DFT results

amorphous InGaZnO4 of low density (5.53 g/cm³), O atom (bonded to 1 Ga and 2 Zn; to 1 Ga and 3 Zn without the defect; 3.54 Å from the defect) at an O vacancy (charge +2; the missing O was bonded to 1 Ga and 3 Zn; nearest metals Ga at 2.3 Å, Zn at 2.6 Å, Zn at 3.1 Å, Zn at 3.5 Å and Ga at 3.6 Å) | HSE06 on r²SCAN geometries (remark: such values missed their lab check; a learned potential made the glass) | nuclear quadrupole coupling constant C_Q of ¹⁷O -3.51 MHz